{"compound": "clean Mo(110) surface", "system": "band of the symmetric Mo-C stretch of CH3 bonded to three Mo (one mode per cell) at the reacting site after the step Pt(MeCp)Me3 → Pt(MeCp)Me2* + Me*, supercell cross-section 1.1 nm²", "method": "rev-vdW-DF2", "remark": "such values missed their lab check in r2SCAN+rVV10; other bonds also changed, which the equation doesn't show; the product may have lower forms", "ν̃_harm [1/cm]": 402}
{"compound": "amorphous SiO2 with 4.1 OH/nm²", "system": "band of the symmetric N-C stretch of CH3 bonded to N (one mode per cell) at the reacting site after the step O-H* + O-Hf(C5H5)(NMe2)2* → (O)2Hf(C5H5)(NMe2)* + HNMe2 (earlier: HfCp(NMe2)3 binds at O-H and loses NMe2 as HNMe2), supercell cross-section 1.5 nm²", "method": "r²SCAN+rVV10", "remark": "such values missed their lab check in r2SCAN+rVV10; one small patch, and a learned potential made the glass; the product may have lower forms", "ν̃_harm [1/cm]": 926, "harmonic frequency with H replaced by D [1/cm]": 818}
{"compound": "otherwise H-covered Si(110)", "system": "band of the Si-H stretch of SiH bonded to three Si (one mode per cell) beside the reacting site before the step SiH2Cl2(g) → SiHCl2* + H* (at two bonded surface atoms (bare Ge and bare Ge)), 1.3 nm² cell", "method": "rev-vdW-DF2", "ν̃_harm [1/cm]": 2065}
{"compound": "amorphous HfO2 with 6.7 OH/nm²", "system": "loss peak (mostly the O-H stretch of hydrogen-bonded OH bonded to two Hf) in the infrared difference spectrum (after less before, reacting groups only, field normal to the surface, 20 cm-1 line width) of the step O-H* + HfCl4 → O-HfCl3* + HCl, supercell cross-section 1.2 nm²", "method": "r²SCAN+rVV10", "remark": "such values missed their lab check in r2SCAN+rVV10; one small patch, and a learned potential made the glass; the product may have lower forms", "ν̃_harm [1/cm]": 3528}
{"compound": "AlN(0001) covered by 3/4 ML NH2 + 1/4 ML NH3 at Al atop sites", "system": "band of the Al-N stretch of NH3 bonded to Al (mixed with the motion of the slab's own bonds; wag of NH2 bonded to Al; 5 modes per cell), supercell cross-section 1.0 nm²", "method": "r²SCAN+rVV10", "remark": "the slab has an unscreened polarization field", "intensity-weighted mean harmonic frequency [1/cm]": 582, "harmonic frequency with H replaced by D [1/cm]": 498}
{"compound": "sapphire (Al2O3)", "system": "nearest-neighbor Mg_Al–N_O pair, charge +2, C1 symmetry, local vibrational mode: the only one", "method": "r2SCAN", "remark": "its lab check passed, but had no case like this; may lie within the host's longitudinal optical band", "ν_harm [1/cm]": 907, "ν̃_harm (¹⁴N → ¹⁵N at the defect's N) [1/cm]": 890, "harmonic vibrational frequency with ¹⁸O substituted for ¹⁶O at an O site 1.49 Å from the defect N atom [1/cm]": 895}
{"compound": "4H-SiC", "space_group": "#186", "system": "nearest-neighbor Si_C–Ti_Si pair, 4H polytype, charge +3, Cs symmetry, local vibrational mode: the 2nd highest of 6, mostly of atoms other than the defect's Si, in a phonon gap", "method": "PBEsol at r²SCAN's lattice", "remark": "its lab check passed, but had no case like this; the ground state's spin is unsure", "ν_harm [1/cm]": 703}
{"compound": "amorphous InGaZnO4 with 6.9 OH/nm²", "system": "band of the bend of OH bonded to two Zn (one mode per cell) at the reacting site after the step O-H* + O-SiH3* → (O)2SiH2* + H2 (earlier: SiH3(NiPr2) binds at O-H and loses NiPr2 as HNiPr2), supercell cross-section 1.2 nm²", "method": "r²SCAN+rVV10", "remark": "such values missed their lab check in r2SCAN+rVV10; one small patch, and a learned potential made the glass; the product may have lower forms", "ν̃_harm [1/cm]": 772}